Simulation summary

When the etch step (*O)SiF3 + HCl(g) + NH3(g) → *OH + NH3(g) + SiClF3(g) (HCl breaking the last Si-O back bond, with NH3 as the proton's relay; once the site has reacted with 2 HF) on a-SiO2 (4.1 OH/nm²) (at the Si that starts bonded to F at 1.56, F at 1.57, F at 1.57 and O at 1.60 Å, whose 1.60 Å bond breaks, 1.45 nm² cell) is calculated with rev-vdW-DF2//r2SCAN+rVV10 (remark: not checked against measurements; a proton is already shared or passed in the adsorbed state; one patch of a glass that a learned potential made; one site of one small amorphous model; the surface is metastable, as it has a lower form), the E(slab with both reactants co-adsorbed) − E(slab) − ΣE(isolated molecules) is -1.68 eV.